Pb₄Mn₄PAs₃ (Pmm2) by DFT-PBEsol → mean atomic volume 20.0 A^3/atom